Computed values

Fm-3m Pt(100) on F-43m BeTe(100), fit 2 was studied in r2SCAN+rVV10 (remark: this method failed a lab check: work of separation), where its work of separation equals 3.25 J/m2.
Within r2SCAN+rVV10, Cu(111)/TaO2(100) is found to have a work of separation of 1.04 J/m2, a minimum distance across the interface d_min of 2.02 Å and a contact potential difference Φ(Cu) − Φ(TaO2) of 0.451 eV.
Within r2SCAN+rVV10 with HSE06 band edges, monoclinic BiVO4(010) on top of cubic C(100) is found to have a valence band offset (BiVO4 relative to C) of -1.96 eV and a conduction band offset (BiVO4 relative to C) of -4.13 eV.
Zn3Mo2O9(001) on top of GaAs(111)B was studied in r2SCAN+rVV10 with HSE06 band edges, where its valence band offset (Zn3Mo2O9 relative to GaAs) equals -2.69 eV and its conduction band offset (Zn3Mo2O9 relative to GaAs) equals 0.408 eV.
Within r2SCAN+rVV10, P63/mmc NiSb(0001) on Fm-3m ThO2(111) (remark: this method failed a lab check: work of separation) is found to have a work of separation of 2.18 J/m2.
Ag3Sn(100) on MgS(100) was studied in r2SCAN+rVV10 with HSE06 band edges (remark: this method failed a lab check: a barrier's change between two metals on one substrate), where its Φ_Bn equals 1.70 eV and its Φ_Bp equals 2.13 eV.
Within r2SCAN meta-GGA, 2H-BaNiO3 is found to have a net magnetization of 0.00 Bohr magnetons per atom.
Within r2SCAN+rVV10, Ti(10-10)/SrCu2O2(100) (remark: this method failed a lab check: work of separation) is found to have a work of separation of 3.28 J/m2.
Within r2SCAN+rVV10 with HSE06 band edges, P63/mmc WSe2(0001) on Immm CsO(010) is found to have a valence band offset (WSe2 relative to CsO) of -0.299 eV and a conduction band offset (WSe2 relative to CsO) of -2.11 eV.
Within r2SCAN+rVV10, Im-3m Na(100) on Pa-3 MgSe2(100) (remark: this method failed a lab check: work of separation) is found to have a work of separation of 1.42 J/m2.
Pm-3m LaB6(111) on Fm-3m SrCl2(111) was studied in r2SCAN+rVV10 with HSE06 band edges (remark: this method failed a lab check: a barrier's change between two metals on one substrate), where its Φ_Bn equals 2.56 eV and its Φ_Bp equals 4.09 eV.
Within r2SCAN+rVV10 with HSE06 band edges, NaCl(100) on top of AlGaAs2(100) [zincblende (110)], coincidence cell 2 is found to have a valence band offset (NaCl relative to AlGaAs2) of -3.80 eV and a conduction band offset (NaCl relative to AlGaAs2) of 1.13 eV.
the junction between MgS0.875Te0.125 and ZnSe0.8125Te0.1875, pseudomorphic on Zn0.875Cd0.125Se(001) was studied in HSE06 with spin–orbit coupling, where its conduction band offset (ZnSe0.8125Te0.1875 relative to MgS0.875Te0.125) equals -0.438 eV, its valence band offset (MgS0.875Te0.125 relative to ZnSe0.8125Te0.1875) equals -0.972 eV, its calculated band gap of MgS0.875Te0.125 equals 3.43 eV and its calculated band gap of ZnSe0.8125Te0.1875 equals 2.02 eV.
Ta2AlC(0001)/GaS(0001) was studied in r2SCAN+rVV10, where its minimum distance across the interface d_min equals 2.44 Å and its interfacial dipole equals -0.230 eV.
Within r2SCAN+rVV10, PbSe(110)/As2Te3(201) is found to have a work of separation of 0.371 J/m2, a minimum distance across the interface d_min of 3.24 Å and an interfacial dipole of 0.118 eV.
Within r2SCAN meta-GGA, Sr5Si3 on Si(001) is found to have an interfacial energy γ of 0.216 J/m2.
Within r2SCAN+rVV10, a WSSe/HfS2 van der Waals heterostructure is found to have an interlayer binding energy per unit area of 15.9 meV/Å^2, a separation between the two sheets of 3.45 Å and an interfacial dipole of -0.0713 eV.
Within r2SCAN+rVV10, Pd3P2S8(0001)/hexagonal BN(0001) is found to have a work of separation of 0.133 J/m2, a minimum distance across the interface d_min of 3.14 Å and an interfacial dipole of 0.0828 eV.
TiAl on InGaAs2(110) was studied in r2SCAN with HSE06 band edges (remark: this method failed a lab check: a barrier's change between two contacts on one III–V crystal; this method failed a lab check: a barrier's change between two nitrides or other such compounds on Si or Ge), where its Φ_Bn equals -0.101 eV and its Φ_Bp equals 0.620 eV.
Within r2SCAN+rVV10 with HSE06 band edges, Fm-3m MgO(100) on R-3m Cs2O(0001) is found to have a valence band offset (MgO relative to Cs2O) of -3.89 eV and a conduction band offset (MgO relative to Cs2O) of 0.535 eV.
body-centered cubic W(110) on 4H SiC(10-10) was studied in r2SCAN+rVV10 with HSE06 band edges (remark: this method failed a lab check: a barrier's change between two metals on one substrate), where its Φ_Bn equals 1.59 eV and its Φ_Bp equals 1.55 eV.
a PtSe2/PtS2 van der Waals heterostructure was studied in HSE06 with r2SCAN's spin-orbit shift, where its calculated band gap of PtS2 equals 2.62 eV and its calculated band gap of PtSe2 equals 1.74 eV.
InN(11-20)/KZnF3(110) was studied in r2SCAN+rVV10, where its work of separation equals 1.17 J/m2, its minimum distance across the interface d_min equals 1.92 Å and its interfacial dipole equals -0.809 eV.
a MoTe2/WS2 van der Waals heterostructure was studied in r2SCAN+rVV10, where its interlayer binding energy per unit area equals 17.4 meV/Å^2, its separation between the two sheets equals 3.68 Å and its interfacial dipole equals -0.0476 eV.
Within r2SCAN+rVV10 with HSE06 band edges, Fm-3m PbS(111) on R-3 Zn2SiO4(12-3-1), fit 2 is found to have a valence band offset (PbS relative to Zn2SiO4) of 3.06 eV and a conduction band offset (PbS relative to Zn2SiO4) of -1.35 eV.
Within r2SCAN+rVV10 with HSE06 band edges, LaPd3(110) on AlSb(110) (remark: this method failed a lab check: a barrier's change between two metals on one substrate) is found to have a Φ_Bn of 1.24 eV and a Φ_Bp of 0.310 eV.
SrCN2(01-12) on top of SnO2(110) was studied in r2SCAN+rVV10 with HSE06 band edges, where its valence band offset (SrCN2 relative to SnO2) equals 1.41 eV and its conduction band offset (SrCN2 relative to SnO2) equals 2.96 eV.
Within r2SCAN+rVV10, a film of Re(0001) on CaWO4(001) (scheelite structure) is found to have a separation between the metal and substrate slabs of 1.59 Å.
Na2S(111)/KHoS2(0001) was studied in r2SCAN+rVV10, where its work of separation equals 0.717 J/m2, its minimum distance across the interface d_min equals 2.85 Å and its interfacial dipole equals 2.45 eV.
Within r2SCAN+rVV10 with HSE06 band edges, hexagonal GaN(11-20) on top of InGaN2(010) [wurtzite (10-10)] is found to have a valence band offset (GaN relative to InGaN2) of -0.258 eV and a conduction band offset (GaN relative to InGaN2) of 1.35 eV.
Pnma Ru4Si3(001) on Pmc21 AlGaN2(010) [wurtzite (10-10)] was studied in r2SCAN+rVV10, where its minimum distance across the interface d_min equals 1.81 Å and its interfacial dipole equals 0.216 eV.
SnTe(100)/Ba2ZnSb2(010) was studied in r2SCAN+rVV10, where its work of separation equals 0.673 J/m2, its minimum distance across the interface d_min equals 3.07 Å and its interfacial dipole equals 1.51 eV.